Crystal	Space group	Case	Theory	Remark	Result
fluorinated α-Al2O3(0001), with 15.3 bridging F per nm², then modified (O replaced by 2 F: 0.7 per nm²)	-	recoil ejection of AlF from the surface, kick along the outward surface normal applied to AlF as a unit, bridging ligands included, 2 Al-O, 3 Al-F and 1 F-Al surface bonds, Al 3.50 Å beneath the topmost atom, 1.37 nm² supercell, T = 0 K	r2SCAN meta-GGA	-	mean length of its Al-O bonds to the surface (before the kick) 1.86 Å; mean length of its Al-F bonds to the surface (before the kick) 1.86 Å; length of its F-Al bond to the surface (before the kick) 1.77 Å; Al-F bond length within the group (before the kick) 1.81 Å; total Bader charge of the group (before the kick) 1.68 e; Bader charge of the kicked Al (before the kick) 2.54 e
step RhCl₃* + Si* → RhCl₂* + SiCl* on Rh(111) with a preadsorbed Si coverage of 9.9 nm⁻²	-	slab area 1.01 × 10⁻¹⁴ cm² per cell	harmonic transition-state theory on RPBE//rev-vdW-DF2	a bond is so stretched that an adsorbate may be little more than its pieces; it may split as it lands; may be too fast, as any rise to the separated fragments isn't counted	log10 of the forward rate constant in s⁻¹ (200 °C, per site at unit coverages) 7.0; log10 of the forward rate constant in s⁻¹ (300 °C, per site at unit coverages) 7.9; log10 of the forward rate constant in s⁻¹ (400 °C, per site at unit coverages) 8.5
Mo2C	Pbcn	Rh migration by the vacancy mechanism, on Mo's site, paired with a vacancy of Mo, axes a < c < b, rich limits set by the pure elements or spontaneous vacancies, ignoring other compounds	RPBE on r2SCAN geometries	the same calculation in r2SCAN missed its lab check; diffusion in real samples may be far faster	activation energy of diffusion with equilibrium vacancies (Mo-rich) 4.78 eV; activation energy of diffusion with equilibrium vacancies (C-rich) 4.51 eV
α-cristobalite SiO₂(101) slab bearing 4.9 single silanols (≡Si-OH) per square nanometer of surface	-	band of the torsion of OH bonded to Hf (mixed with the motion of the slab's own bonds; one mode per cell) at the reacting site after the step O-Hf(C5H5)2Cl* + H2O → O-Hf(C5H5)2(OH)* + HCl (earlier: HfCp2Cl2 binds at O-H and loses Cl as HCl), computational cell 1.6 nm² in area	GGA-PBEsol	not checked against measurements; another conformer than in r2SCAN+rVV10; the product may have lower forms; less sure, as it couples to atoms that were held; rough, from few k-points	infrared intensity (per cell, summed over both in-plane directions) 10 km/mol
amorphous In-Ga-Zn oxide (In:Ga:Zn = 4:1:1)	-	In atom (bonded to 5 O; 3.24 Å from the defect) at interstitial H (charge -1; as H on metal; nearest metals Zn at 1.7 Å, In at 1.9 Å, In at 3.1 Å, Zn at 3.2 Å and In at 3.2 Å)	LAK on r2SCAN geometries	such values missed their lab check, which had only other elements; a learned potential made the glass; usually not the lowest form at this charge; the sign means little, as η is near 1	quadrupole coupling C_Q of ¹¹⁵In 151 MHz
a-In-Zn-O (cation ratio In:Zn = 1:3)	-	O atom (bonded to 1 In and 4 Zn at 2.02 to 2.19 Å), sample 5, generated by quenching, no defect introduced	LAK on r2SCAN geometries	such values missed their lab check; a learned potential made the glass	quadrupole coupling C_Q of ¹⁷O -2.92 MHz
gaseous MoCpF2	-	name: (cyclopentadienyl)difluoromolybdenum	G0W0@ωB97X-D3(BJ)//ωB97X-D3(BJ)	not checked against measurements; a ground state's spin is unsure	binding energy of occupied level 19 (counted from the highest, with levels of like energy grouped) 18.7 eV; binding energy of occupied level 20 (counted from the highest, with levels of like energy grouped) 19.1 eV; binding energy of occupied level 21 (counted from the highest, with levels of like energy grouped) 23.7 eV; binding energy of occupied level 22 (counted from the highest, with levels of like energy grouped) 28.1 eV; binding energy of occupied level 23 (counted from the highest, with levels of like energy grouped) 33.8 eV
an N vacancy near the interface of Al2O3 on Al0.25Ga0.75N(0001)	-	0.9 Å into the Al0.25Ga0.75N from interface 2, the N face, (000-1), of Al0.25Ga0.75N against Al2O3, total charge +2, reaction: H in the N vacancy → the vacancy + H on a nearby anion	r2SCAN + harmonic transition-state theory	one path at one site in one model; the products have a lower arrangement; only H's modes are counted; no tunnelling; not checked against measurements	kinetic isotope effect on the reverse rate, hydrogen over deuterium (at 125 °C) 4.2; kinetic isotope effect on the reverse rate, hydrogen over deuterium (at 400 °C) 2.5
bare AlN(10-10)	-	ordered monolayer of the sulfonic acid C6H6O3S (R-SO3H → RSO3* + H*, R = phenyl, H* on a surface anion), 2.59 molecules per nm², 2 per cell	r2SCAN+rVV10 on rev-vdW-DF2 geometries	not checked against measurements	reaction energy per molecule (from the uncoated surface and the gas, negative if favourable) -5.47 eV
amorphous indium gallium zinc oxide with an atomic ratio of In:Ga:Zn = 1:3:2	-	O atom (bonded to 1 Ga and 3 Zn; 3.19 Å from the defect) at interstitial H (charge -1; as H on metal; nearest metals Zn at 1.8 Å, In at 2.0 Å, Zn at 2.6 Å, Ga at 2.8 Å and Ga at 2.9 Å)	r2SCAN meta-GGA	not checked against measurements; a learned potential made the glass; usually not the lowest form at this charge; without the cell's charged background, about 0.2 eV higher per unit of positive charge; with the core hole its sign may differ	initial-state O 1s binding-energy shift (relative to its element's mean in the defect-free film) 0.33 eV; initial-state O 1s binding-energy shift (relative to the same atom without the defect) -0.24 eV
solid Fe(C5H4Me)2	-	molecular crystal, space group P21/c, 4 formula units per primitive cell	rev-vdW-DF2	this method missed its lab check on differences between like compounds	change in zero-point energy on sublimation -3.2 kJ/mol
rutile TiO2 with 1 Ce for Ti in 16 formula units	-	stress-free, space group Cm, the ideal rutile cell's axes a ≤ b	r2SCAN+rVV10	not checked against measurements; the rutile cell can't hold a distortion that may lower it; functionals disagree on how polar it is; the cell is polar, so this may be a frozen ferroelectric's response; undoped rutile TiO2 comes out much too soft; includes local shifts around the defects	ionic polarization from formal charges 5.6 μC/cm²
reaction Ir(MeCp)* → Ir* + (MeCp)* on Ir(100)	-	-	harmonic transition-state theory on optB88-vdW//rev-vdW-DF2	the same calculation in rev-vdW-DF2 missed its lab check on barriers	log10 of the forward rate constant in s⁻¹ (200 °C) -2.7; log10 of the forward rate constant in s⁻¹ (300 °C) -0.2; log10 of the forward rate constant in s⁻¹ (400 °C) 1.6; log10 of the backward rate constant in s⁻¹ (300 °C, per site at unit coverages) 0.0
Si(100)-(2×1) with two F atoms per dimer, one at each end	-	N atom (in C9H17HfN2; bonded to 2 C and Hf; one of 2 alike) of reacted HfCp(NMe2)3 (split into C9H17FHfN2 (with F from the slab, with no bond to the surface) and C2H6N (on Si)), 0.85 nm⁻² coverage	r2SCAN ΔSCF on r2SCAN+rVV10 geometries	not checked against measurements; other products may be lower	core-level N 1s binding-energy shift (relative to N bonded to 2 C and Hf in gaseous HfCp(NMe2)3, a mean over 3 such atoms) 0.56 eV; initial-state part of the N 1s shift (relative to N bonded to 2 C and Hf in gaseous HfCp(NMe2)3, a mean over 3 such atoms) 1.43 eV; final-state (screening) part of the N 1s shift (relative to N bonded to 2 C and Hf in gaseous HfCp(NMe2)3, a mean over 3 such atoms) -0.87 eV
AlClI* → AlCl* + I* on Al/Cu-terminated θ-CuAl₂(101)	-	-	harmonic transition-state theory on RPBE//rev-vdW-DF2	-	log10 of the forward rate constant in s⁻¹ (200 °C) 9.3; log10 of the forward rate constant in s⁻¹ (300 °C) 9.9; log10 of the forward rate constant in s⁻¹ (400 °C) 10.3; log10 of the backward rate constant in s⁻¹ (300 °C, per site at unit coverages) 7.3
Ta₂N	P3̄m1	isolated [0001] nanowire with a diameter of 0.79 nm, made, wire stoichiometry Ta₁₂N₆, 18 atoms in the 1D unit cell, temperature 300 K, axial current flow	r2SCAN meta-GGA	not checked against measurements; magnetic here, unlike the bulk, perhaps spuriously; very sensitive to the Fermi level	ballistic conductance 0.619 G₀; ballistic conductance per cross-sectional area 0.0977 ×10¹⁵ S/m²; ratio to the bulk's ballistic conductance per area 0.106; ratio to the bulk's conductivity (at the same constant relaxation time) 0.0151; share of the ballistic conductance in the majority spin channel 52 %
CH₃Br on the Al-terminated (110) surface of D0₂₃ ZrAl₃	-	-	rev-vdW-DF2	-	shortest bond from adsorbate Br to surface Al 2.81 Å; longest C-H bond length within the adsorbate 1.10 Å; C-Br bond length within the adsorbate 1.98 Å
the reaction Al(Me-amd)I* → AlI* + Me-amd* on Al-terminated NiAl(100)	-	Me-amd: N,N'-dimethylacetamidinate	optB88-vdW//rev-vdW-DF2	this method puts whole depositions too far uphill	reaction energy (each species adsorbed separately) -0.12 eV
gas-phase dissociative ionization e⁻ + Ti(OMe)4(SMe2) → Ti(OMe)4⁺ + Me2S + 2 e⁻	-	-	B2GP-PLYP-D3(BJ)//ωB97X-D3(BJ)	not checked against measurements	thermochemical threshold energy at 0 K 9.21 eV
amorphous In-Ga-Zn oxide (In:Ga:Zn = 2:1:2)	-	O atom (bonded to 1 In, 2 Ga and 1 Zn; 2.93 Å from the defect) at an O vacancy holding two H (charge +2; as one H on metal and a hydroxyl; the missing O was bonded to 1 In, 1 Ga and 1 Zn; nearest metals Ga at 1.7 Å, In at 2.3 Å, Zn at 2.4 Å, In at 3.3 Å and Zn at 3.4 Å)	HSE06 on r2SCAN geometries	such values missed their lab check; a learned potential made the glass	quadrupole coupling C_Q of ¹⁷O 1.51 MHz
Si₀.₇₅Ge₀.₂₅(110)/SiO₂ interface with Si₀.₇₅Ge₀.₂₅ pseudomorphically strained to Si	-	Si dangling bond (backed by three Si, a centre of the Pb family) with added OH near the interface, 1.0 angstroms inside the Si₀.₇₅Ge₀.₂₅ from interface 1	r2SCAN meta-GGA	one site in one model; the site was built around H, so may be tight; a lower structure may be missing; its depth differs with its charge; not checked against measurements	passivation reaction energy (negative if exothermic) exchanging atoms with O2 molecules and H2 molecules (Fermi level at mid-gap of Si0.75Ge0.25) -4.21 eV; passivation reaction energy (negative if exothermic) from H2O, releasing 1/2 H2 (Fermi level at mid-gap of Si0.75Ge0.25) -1.73 eV
gas-phase dissociative ionization e⁻ + SiBr(NMe2)2 → SiBr(NMe2) + NMe2⁺ (rearranged) + 2 e⁻	-	-	B2GP-PLYP-D3(BJ)//ωB97X-D3(BJ)	not checked against measurements	thermochemical threshold energy at 0 K 7.72 eV
V₂AlC	P6₃/mmc	Cr diffusing interstitially	r2SCAN meta-GGA	-	magnetic moment of Cr (in the lowest state) 1.33 μB; relaxation volume (in the lowest state) 13.8 Å³; shortest Cr-Al distance (in the lowest state) 2.19 Å; shortest Cr-V distance (in the lowest state) 2.46 Å
the reaction CH3CH2OH* → CH3CHOH* + H* on Mo(110) precovered with 2.3 (Cp) per nm²	-	1.75 nm² cell	rev-vdW-DF2	-	C-H distance in the transition state (breaking bond) 1.54 Å; magnitude of the transition state's imaginary frequency (rigid slab) 967 cm-1; net Bader charge on the adsorbate in the transition state -0.43 e; zero-point correction to the forward barrier -0.15 eV
reaction Ni(CH2CHCH2)(Cp)* → Ni(Cp)* + CH2CHCH2* on Si-terminated NiSi2(111) precovered with 5.2 CH3 per nm²	-	slab area 1.15 × 10⁻¹⁴ cm² per cell	harmonic transition-state theory on RPBE//rev-vdW-DF2	DFT didn't follow the whole path; may be too fast, as any rise to the separated fragments isn't counted	log10 of the reaction probability per collision from the gas (300 °C, if the layer doesn't block it) -20.3
RuSi	Pm3̄m	vacancy-assisted Al migration, substitutional on the Si site, paired with V_Si	PBEsol on r2SCAN geometries	the same calculation in r2SCAN missed its lab check	activation energy of diffusion at a fixed vacancy concentration 2.64 eV
AlAs	-	H-Be pair (Hᵢ–Be_Al), charge 0, C3v symmetry, local vibrational mode: the 3rd highest of 5, a bend or wag of H across its bonds to As and Be, 2-fold degenerate	RPBE at r2SCAN's lattice	may lie within the host's longitudinal optical band	harmonic wavenumber (64-site cell, one k-point) 411 cm-1
silicon-rich amorphous SiN:H containing 13 at.% hydrogen (modeled as Si₅₂N₅₆H₁₆)	-	reaction Si-H + NH3 → Si-NH2 + H2 of one molecule with one Si-H bond, at one 1.49 Å bond picked for a low transition state, with the attacked Si bonded to 2 H and 2 N, and the leaving H to 1 Si, with the molecule beside it, before it reacts	r2SCAN+rVV10	the glass is a bond-switching model	Bader charge of the attacked Si 2.90 e; Bader charge of the leaving H -0.66 e; Bader charge of the molecule's N -1.25 e; Bader charge of the transferred H 0.41 e
ordered Mg₀.₅Zn₀.₅O	Pmc2₁	Ni replacing Zn, alloy with an ordered atomic arrangement	r2SCAN with HSE06 band edges	less sure for a partly filled d or f shell; the host's gap may be too narrow; this method missed its lab check	transition level above valence band (+1/0) 1.79 eV; transition level below conduction band (+1/0) 2.08 eV
VN	P6̄m2	Au replacing vanadium, chemical-potential range limited by precipitation of the pure elements or by vacancies forming spontaneously, without other compounds as competing phases	optB86b-vdW on r2SCAN geometries	not checked against measurements	solution energy (V-rich, Au from bulk Au) 7.47 eV; solution energy (N-rich, Au from bulk Au) 4.74 eV
polar o-HfO₂ co-doped with cation-site Y (6.25%) and anion-site H (3.12%)	-	zero stress, one Hf₃₀Y₂O₆₂H₂ SQS supercell, coherent switching path through the t-phase	r2SCAN meta-GGA	not checked against measurements	switching barrier 78.6 meV per formula unit; energy of the reversed state relative to the start, with the dopants left in place 18.8 meV per formula unit; spontaneous polarization (half the charge switched along c) 48.2 μC/cm²
Pd_3 on a bare (110)-oriented rutile TiO₂ substrate	-	most stable cluster geometry obtained, surface reaction not included	r2SCAN+rVV10	this method missed its lab check; depends on the slab's thickness	binding energy per atom against isolated adatoms (positive if bound) 0.67 eV; energy to detach one atom as an isolated adatom 1.27 eV; binding energy per atom against free atoms (positive if bound) 2.67 eV